NiAs-type NbS, -2.25% uniaxial strain along [11-20], other dimensions held
functional: MACE-MPA-0 (machine-learned potential)
strain energy E$_s$: 7.571 meV/atom
uniaxial stress (tension positive): -7.091 GPa

SrPtF6 (Fm-3m), +1.5% biaxial strain in the (001) plane
functional: PBEsol
strain energy E$_s$: 3.394 meV/atom
⟨σ$_∥$⟩ (tension positive): 1.889 GPa

Fe$_2$NiB (I-4), +4.5% uniaxial strain along [100]
functional: PET-OMat-S (machine-learned potential)
strain energy E$_s$: 5.358 meV/atom
uniaxial stress (tension positive): 3.987 GPa

Ca2Ta2O7 (Fd-3m), -1% biaxial strain in the (001) plane
functional: PET-OMAD-S (machine-learned potential)
strain energy E$_s$: 2.344 meV/atom
⟨σ$_∥$⟩ (tension positive): -2.962 GPa

Ga$_5$Al$_2$P$_3$Sb$_4$ (R3m), +3% biaxial strain in the (0001) plane, other dimensions held
functional: vdW-DF2
strain energy E$_s$: 15.56 meV/atom
⟨σ$_∥$⟩ (tension positive): 2.783 GPa

AgF, two-dimensional crystal, -1% biaxial strain in its plane
functional: LDA
strain energy E$_s$: 1.086 meV/atom
average in-plane stress σ$_{2D}$ (+ tensile, − compressive): -0.440 N/m

HfTi$_2$VO$_8$ (C222), +0.8% biaxial strain in the (100) plane
functional: PET-OMat-S (machine-learned potential)
strain energy E$_s$: 1.052 meV/atom
⟨σ$_∥$⟩ (tension positive): 1.629 GPa

Si$_2$CN$_4$ (Aea2), +0.5% uniaxial strain along [010]
functional: r²SCAN+rVV10
strain energy E$_s$: 0.404 meV/atom
uniaxial stress (tension positive): 1.986 GPa

YNiSb (F-43m), +1.6% biaxial strain in the (001) plane
functional: PBEsol
strain energy E$_s$: 6.718 meV/atom

Ge (P4$_3$2$_1$2), -0.5% biaxial strain in the (001) plane
functional: MACE-MPA-0 (machine-learned potential)
strain energy E$_s$: 0.495 meV/atom
⟨σ$_∥$⟩ (tension positive): -0.725 GPa

Pd$_3$Cu$_7$ (C2/m), +2.4% uniaxial strain along [001]
functional: MEAM (force field)
strain energy E$_s$: 2.675 meV/atom
uniaxial stress (tension positive): 2.779 GPa

scheelite-type ScVO4 (I41/a), -0.5% biaxial strain in the (001) plane
functional: SevenNet-l3i5 (machine-learned potential)
strain energy E$_s$: 0.521 meV/atom
⟨σ$_∥$⟩ (tension positive): -1.559 GPa

Lu$_3$CuO$_6$ (P-1), -3% uniaxial strain along [010]
functional: PBEsol
strain energy E$_s$: 10.38 meV/atom
uniaxial stress (tension positive): -8.851 GPa

Zr$_4$InBi (Cmmm), +2% biaxial strain in the (100) plane
functional: MACE-MPA-0 (machine-learned potential)
strain energy E$_s$: 9.870 meV/atom
⟨σ$_∥$⟩ (tension positive): 3.295 GPa

Cs$_2$InCl$_5$ (P4/mmm), -0.5% uniaxial strain along [100]
functional: PET-OMat-S (machine-learned potential)
strain energy E$_s$: 0.049 meV/atom
uniaxial stress (tension positive): -0.082 GPa

Sr$_3$In$_2$O$_6$ (I4/mmm), +0.75% biaxial strain in the (001) plane
functional: MACE-MPA-0 (machine-learned potential)
strain energy E$_s$: 1.148 meV/atom
⟨σ$_∥$⟩ (tension positive): 1.482 GPa

B11 TiAu (P4/nmm), +2% biaxial strain in the (001) plane, other dimensions held
functional: PET-OMat-S (machine-learned potential)
strain energy E$_s$: 11.71 meV/atom
⟨σ$_∥$⟩ (tension positive): 5.259 GPa

CuCN$_2$ (R-3m), -3% uniaxial strain along [0001]
functional: MACE-MPA-0 (machine-learned potential)
strain energy E$_s$: 6.290 meV/atom
uniaxial stress (tension positive): -6.590 GPa

Te3As4 (R-3m), +1.5% uniaxial strain along [0001]
functional: r²SCAN+D3(BJ)
strain energy E$_s$: 0.461 meV/atom
uniaxial stress (tension positive): 0.402 GPa

KBaP (F-43m), -2.4% biaxial strain in the (110) plane
functional: PET-MAD-S 1.6 (machine-learned potential)
strain energy E$_s$: 5.965 meV/atom
⟨σ$_∥$⟩ (tension positive): -1.095 GPa

monoclinic ScOF (P2$_1$/c), +2% biaxial strain in the (001) plane
functional: PBEsol
strain energy E$_s$: 7.505 meV/atom
⟨σ$_∥$⟩ (tension positive): 5.147 GPa

Cs2RbAsF6 (Fm-3m), -2.4% biaxial strain in the (110) plane
functional: r2SCAN
strain energy E$_s$: 5.140 meV/atom
⟨σ$_∥$⟩ (tension positive): -1.506 GPa

TiRh$_2$Al$_5$ (Cm), -0.8% uniaxial strain along [001]
functional: PET-MAD-S 1.6 (machine-learned potential)
strain energy E$_s$: -0.069 meV/atom
uniaxial stress (tension positive): -1.450 GPa

InBr (Cmcm), -1.5% biaxial strain in the (010) plane
functional: LDA
strain energy E$_s$: 2.078 meV/atom
⟨σ$_∥$⟩ (tension positive): -0.778 GPa

BaSrRhGe (R3m), -2% biaxial strain in the (0001) plane
functional: PET-OMat-S (machine-learned potential)
strain energy E$_s$: 6.257 meV/atom
⟨σ$_∥$⟩ (tension positive): -1.423 GPa

TiHf$_2$NbO$_8$ (Cm), +2.4% uniaxial strain along [001], other dimensions held
functional: r2SCAN
strain energy E$_s$: 7.427 meV/atom
uniaxial stress (tension positive): 7.693 GPa

Pb$_2$BiTaO$_6$ (C2/m), -1% biaxial strain in the (100) plane
functional: MACE-MPA-0 (machine-learned potential)
strain energy E$_s$: 2.142 meV/atom
⟨σ$_∥$⟩ (tension positive): -2.250 GPa

TiAlO3 (R-3), (0001) biaxial strain, ε = +1%
functional: MACE-MPA-0 (machine-learned potential)
strain energy E$_s$: 2.313 meV/atom
⟨σ$_∥$⟩ (tension positive): 3.756 GPa

ordered Y$_2$Se$_{0.5}$Te$_{2.5}$ (C2/m), -2.4% biaxial strain in the (010) plane
functional: MACE-MPA-0 (machine-learned potential)
strain energy E$_s$: 8.525 meV/atom
⟨σ$_∥$⟩ (tension positive): -1.713 GPa

beta-PbO$_2$ (P4$_2$/mnm), +1% biaxial strain in the (110) plane
functional: LDA
strain energy E$_s$: 2.943 meV/atom
⟨σ$_∥$⟩ (tension positive): 3.716 GPa

CdZn$_2$BiSb (P-3m1), -1% biaxial strain in the (0001) plane
functional: PET-OMAD-S (machine-learned potential)
strain energy E$_s$: 1.116 meV/atom
⟨σ$_∥$⟩ (tension positive): -0.715 GPa

BaMg$_2$Si$_2$O$_7$ (C2/c), +3% biaxial strain in the (001) plane
functional: rigid-ion Morse (force field)
strain energy E$_s$: 6.229 meV/atom
⟨σ$_∥$⟩ (tension positive): 2.284 GPa